C28H10F10 (space group #2) was studied in r2SCAN+rVV10, where its mean Bader effective charge QB of C equals 0.22 e, its mean Bader effective charge QB of H equals 0.07 e and its mean Bader effective charge QB of F equals -0.67 e.
Within DFT (r2SCAN), Ca4PtAg2 (space group #166) is found to have a mean Bader effective charge QB of Ca of 1.31 e, a mean Bader effective charge QB of Pt of -1.96 e and a mean Bader effective charge QB of Ag of -1.63 e.
Within DFT (r2SCAN), RbNa2PO4 (space group #121) is found to have a mean Bader effective charge QB of Rb of 0.85 e, a mean Bader effective charge QB of Na of 0.88 e, a mean Bader effective charge QB of P of 3.84 e and a mean Bader effective charge QB of O of -1.61 e.
CdNi(TeO3)2 (space group P1) was studied in r2SCAN+U, where its mean Bader effective charge QB of Cd equals 1.33 e, its mean Bader effective charge QB of Ni equals 1.36 e, its mean Bader effective charge QB of Te equals 2.35 e and its mean Bader effective charge QB of O equals -1.23 e.
V5Si2P (space group #140) was studied in DFT (r2SCAN), where its mean Bader effective charge QB of V equals 0.80 e, its mean Bader effective charge QB of Si equals -1.18 e and its mean Bader effective charge QB of P equals -1.64 e.
HfTiSbAs (space group #187) was studied in DFT (r2SCAN), where its mean Bader effective charge QB of Hf equals 1.60 e, its mean Bader effective charge QB of Ti equals 1.37 e, its mean Bader effective charge QB of Sb equals -1.24 e and its mean Bader effective charge QB of As equals -1.73 e.
Within r2SCAN+rVV10, Ba2PdSb2 (space group #12) is found to have a mean Bader effective charge QB of Ba of 1.29 e, a mean Bader effective charge QB of Pd of -0.74 e and a mean Bader effective charge QB of Sb of -0.92 e.
Within DFT (r2SCAN), BaAu2Zn6 (space group P4/mmm) is found to have a mean Bader effective charge QB of Ba of 1.32 e, a mean Bader effective charge QB of Au of -0.94 e and a mean Bader effective charge QB of Zn of 0.09 e.
Fr3OAt (space group P63/mmc) was studied in r2SCAN+rVV10, where its mean Bader effective charge QB of Fr equals 0.75 e, its mean Bader effective charge QB of O equals -1.45 e and its mean Bader effective charge QB of At equals -0.80 e.
Within r2SCAN+rVV10, C4H13N3NiO6V2 (space group P-1) is found to have a mean Bader effective charge QB of N of -1.12 e, a mean Bader effective charge QB of H of 0.19 e, a mean Bader effective charge QB of Ni of 1.27 e, a mean Bader effective charge QB of V of 2.24 e, a mean Bader effective charge QB of C of 0.33 e and a mean Bader effective charge QB of O of -1.02 e.
Y2Cu2Ga (space group Immm) was studied in DFT (r2SCAN), where its mean Bader effective charge QB of Y equals 1.53 e, its mean Bader effective charge QB of Cu equals -1.05 e and its mean Bader effective charge QB of Ga equals -0.96 e.
HfZr2Se4 (space group C2/m) was studied in DFT (r2SCAN), where its mean Bader effective charge QB of Hf equals 1.82 e, its mean Bader effective charge QB of Zr equals 1.54 e and its mean Bader effective charge QB of Se equals -1.22 e.
CaMg4Pt2 (space group #136) was studied in DFT (r2SCAN), where its mean Bader effective charge QB of Ca equals 1.43 e, its mean Bader effective charge QB of Mg equals 1.43 e and its mean Bader effective charge QB of Pt equals -3.57 e.
Sc6Si2Bi (space group Immm) was studied in DFT (r2SCAN), where its mean Bader effective charge QB of Sc equals 1.06 e, its mean Bader effective charge QB of Si equals -2.14 e and its mean Bader effective charge QB of Bi equals -2.11 e.
Mg2SnO4 (space group #55) was studied in DFT (r2SCAN), where its mean Bader effective charge QB of Mg equals 1.75 e, its mean Bader effective charge QB of Sn equals 2.55 e and its mean Bader effective charge QB of O equals -1.51 e.
RaSr2O3 (space group P-3m1) was studied in DFT (r2SCAN), where its mean Bader effective charge QB of Ra equals 1.50 e, its mean Bader effective charge QB of Sr equals 1.54 e and its mean Bader effective charge QB of O equals -1.53 e.
Within DFT (r2SCAN), SrCu3Ge2 (space group #12) is found to have a mean Bader effective charge QB of Sr of 1.37 e, a mean Bader effective charge QB of Cu of -0.09 e and a mean Bader effective charge QB of Ge of -0.54 e.
Within DFT (r2SCAN), Zr6CuAl (space group #139) is found to have a mean Bader effective charge QB of Zr of 0.38 e, a mean Bader effective charge QB of Cu of -1.13 e and a mean Bader effective charge QB of Al of -1.12 e.
CdRh2O4 (space group #227) was studied in DFT (r2SCAN), where its mean Bader effective charge QB of Cd equals 1.28 e, its mean Bader effective charge QB of Rh equals 1.36 e and its mean Bader effective charge QB of O equals -1.00 e.
Within r2SCAN+rVV10, AgBi2O3F (space group #11) is found to have a mean Bader effective charge QB of Ag of 0.57 e, a mean Bader effective charge QB of Bi of 1.94 e, a mean Bader effective charge QB of O of -1.21 e and a mean Bader effective charge QB of F of -0.82 e.
Within DFT (r2SCAN), V4CoRh4 (space group #139) is found to have a mean Bader effective charge QB of V of 0.87 e, a mean Bader effective charge QB of Co of -0.08 e and a mean Bader effective charge QB of Rh of -0.85 e.
Within DFT (r2SCAN), KCuMnSe3 (space group #11) is found to have a mean Bader effective charge QB of K of 0.82 e, a mean Bader effective charge QB of Cu of 0.39 e, a mean Bader effective charge QB of Mn of 1.19 e and a mean Bader effective charge QB of Se of -0.80 e.
Within DFT (r2SCAN), Mg3Zr12Ti (space group P4/mmm) is found to have a mean Bader effective charge QB of Mg of 1.41 e, a mean Bader effective charge QB of Zr of -0.37 e and a mean Bader effective charge QB of Ti of 0.22 e.
RbPb2NpI8 (space group #10) was studied in r2SCAN+U, where its mean Bader effective charge QB of Rb equals 0.83 e, its mean Bader effective charge QB of Pb equals 1.06 e, its mean Bader effective charge QB of Np equals 1.86 e and its mean Bader effective charge QB of I equals -0.60 e.
Cs3NiCl7 (space group #127) was studied in r2SCAN+U+rVV10, where its mean Bader effective charge QB of Cs equals 0.87 e, its mean Bader effective charge QB of Ni equals 1.14 e and its mean Bader effective charge QB of Cl equals -0.54 e.
Ca4Ag3Ga (space group #123) was studied in DFT (r2SCAN), where its mean Bader effective charge QB of Ca equals 1.33 e, its mean Bader effective charge QB of Ag equals -1.30 e and its mean Bader effective charge QB of Ga equals -1.43 e.
Within r2SCAN+rVV10, Tl3LaSm2Te6 (space group #12) is found to have a mean Bader effective charge QB of Tl of 0.49 e, a mean Bader effective charge QB of La of 1.72 e, a mean Bader effective charge QB of Sm of 1.74 e and a mean Bader effective charge QB of Te of -1.12 e.
ScHf2TaCo8 (space group #160) was studied in DFT (r2SCAN), where its mean Bader effective charge QB of Sc equals 1.50 e, its mean Bader effective charge QB of Hf equals 1.43 e, its mean Bader effective charge QB of Ta equals 0.87 e and its mean Bader effective charge QB of Co equals -0.65 e.
Cr5Rh6Pd (space group #71) was studied in DFT (r2SCAN), where its mean Bader effective charge QB of Cr equals 0.85 e, its mean Bader effective charge QB of Rh equals -0.65 e and its mean Bader effective charge QB of Pd equals -0.36 e.
Within r2SCAN+rVV10, Ba8RhAu2 (space group C2/m) is found to have a mean Bader effective charge QB of Ba of 0.62 e, a mean Bader effective charge QB of Rh of -1.87 e and a mean Bader effective charge QB of Au of -1.55 e.
Within DFT (r2SCAN), MgFeRhPt (space group #216) is found to have a mean Bader effective charge QB of Mg of 1.61 e, a mean Bader effective charge QB of Fe of 0.75 e, a mean Bader effective charge QB of Rh of -0.87 e and a mean Bader effective charge QB of Pt of -1.50 e.
V12AuGe3 (space group #47) was studied in DFT (r2SCAN), where its mean Bader effective charge QB of V equals 0.52 e, its mean Bader effective charge QB of Au equals -2.06 e and its mean Bader effective charge QB of Ge equals -1.41 e.